DFT results

Task: estimate the r2SCAN, from the optical spectrum result for Ca3Y2As3 (P63/mcm).
Answer: intraband plasma frequency 1.99 eV

Task: estimate the r2SCAN, from the optical spectrum result for Ag6Mg3Ge4O12 (C2/m).
Answer: intraband plasma frequency 3.69 eV

Q: What does r2SCAN, from the optical spectrum give for LiPo4Te3 (Pm-3m)?
A: The intraband plasma frequency is 9.27 eV.

Q: What does r2SCAN, from the optical spectrum give for CaBi3O6 (R-3)?
A: The intraband plasma frequency is 2.69 eV.

Task: estimate the PBEsol, from the optical spectrum result for lanthanum monotelluride (LaTe) (P-6m2) (wavelength: 633, thickness: 10).
Answer: intraband plasma frequency 2.84 eV